Simulation summary

r²SCAN+rVV10 gives Ba2Cu2HfSe5 [C2/m] a net magnetization of 0.00 μ_B/atom.
r²SCAN+D4 gives the (0001) surface of 1T-RhTe2 [P-3m1] an E_vac − E_F of 5.17 eV.
r²SCAN+rVV10 predicts that the (0001) surface of MnSn2Te4 [R-3m] has an E_vac − E_F of 4.95 eV.
r²SCAN predicts that the ThSi (102) surface [Pnma] has a surface energy of 1.28 J m-2.
HSE predicts that Ca2GeO4 [Pnma] has a minimum vertical separation between the two lowest conduction bands near the CBM (HSE06, up to 5 eV) of 1.14 eV.
r²SCAN+rVV10 gives the Ba3Sr4O7 (105) surface [Immm] a surface energy of 0.71 J m-2.
HSE06, as a correction to r²SCAN+rVV10 predicts that the InCrO3 (121) surface [Pnma] has an IP_HSE06 of 7.07 eV and an E_vac − E_CBM (HSE06, most stable face) of 3.99 eV.
r²SCAN+rVV10 gives the (110) surface of ZrB12 [Fm-3m] a surface energy of 2.86 J m-2.
r²SCAN predicts that the Ti6InBi (211) surface [Pm-3] has a r2SCAN-calculated energy of nondissociative adsorption of CO2 of -3.97 eV.
r²SCAN predicts that PdZrF6 [R-3] has a formation enthalpy of -3.02 eV/atom.
HSE predicts that Li2MnZr6Cl15 [I4/mmm] has a calculated band-gap energy of 1.94 eV.
r²SCAN+rVV10, against HSE06's band edges gives interstitial Ni in MgHgZn2Se4 [I-42m] a donor CTL below the CB minimum of 0.69 eV and a min(E_T − E_V, E_C − E_T) for the deepest defect level of 0.69 eV.
r²SCAN+rVV10 predicts that Ba7SrTi8O24 [I4mm] has a net magnetization of 0.00 μ_B/atom.
r²SCAN gives Co8Ni23Sn [P4/mmm] a volume per atom of 10.9 Å^3/atom.
the study of adsorption in HSE06 (starting from r²SCAN's structures) predicts that the MgZr2Ga2 (001) surface [P4/mbm] has a HSE06 adsorption energy of N of -3.70 eV.
DFT-LDA predicts that the neutral In vacancy (V_{In}) in Ca2InN [Cmcm] has a total magnetic moment change ΔM upon vacancy formation of 0.00 Bohr magnetons.
DFT-LDA predicts that Y20MnSi11 [Amm2] has a formation enthalpy of -0.66 eV/atom.
GGA-PBEsol gives the NdMg5Ni (131) surface [Cmcm] (spin-restricted) a surface energy of 0.94 J m-2.
HSE predicts that BaGd2Te4 [Pnma] has a calculated band-gap energy of 1.46 eV.
RPBE gives TaW [Cmmm] an E_ad of O using RPBE of -1.87 eV, an E_ad of C using RPBE of 0.73 eV and a RPBE adsorption energy difference E_ads(C) − E_ads(O) of 2.61 eV.
GGA-PBEsol gives the (221) surface of L12 Ni3Ge [Pm-3m] (no spin) a surface energy of 2.22 J m-2.
r²SCAN gives the (210) surface of TaIrSi [Pnma] an E_vac − E_F of 4.74 eV.
the study of doping limits (r²SCAN, against HSE06's band edges) gives Ag2CdSiTe4 [I-42m] a CBM energy minus n-type Fermi-level pinning energy of 0.591 eV and an E_pin(p-type) − E_VBM of 0.07 eV.
r²SCAN predicts that the Co7Si16As (111) surface [Fm-3m] (spin-restricted) has a surface energy of 1.29 J m-2.
the study of adsorption in BEEF-vdW (on RPBE's structures) predicts that the (211) surface of Zr4CoCu [I422] (slab: large) has a σ_BEEF-vdW(ΔE_ads(H)) of 0.08 eV.
revTPSS predicts that Ta3W5 [Im-3m] has a density of 18.63 g/cm3 and a D(E_F) of 0.44 per eV per atom.
DFT-LDA gives the (0001) surface of BaPdZn [P63/mmc] a surface energy of 0.83 J m-2.
r²SCAN+rVV10 gives the Tb3NS3 (100) surface [Pnma] (remark: 4f levels left out) a depth of the conduction band minimum below the vacuum level in semilocal DFT of 3.64 eV and an ionization energy (IE) calculated with a semilocal XC functional of 5.26 eV.
r²SCAN gives the MnCoAl2 (102) surface [P4/mmm] (slab: large) an energy of fluorine adsorption with the regularized-restored SCAN (r²SCAN) functional of -1.57 eV.
RPBE predicts that the ScPdSn (101) surface [Pnma] has an E_ad of H using RPBE of -0.25 eV, an E_ad of S using RPBE of -2.03 eV and a RPBE adsorption energy difference E_ads(H) − E_ads(S) of 1.78 eV.
r²SCAN predicts that Mn2Co3Si [Cmmm] has an average energy of a set of vacancies of 1.77 eV.
r²SCAN+rVV10 predicts that HgIn2O4 [Fd-3m] has a density of 8.29 g/cm3, a decomposition energy ΔE_d (compound minus competing phases) of 25 meV atom⁻¹ and an E_coh per atom of 3.93 eV/atom.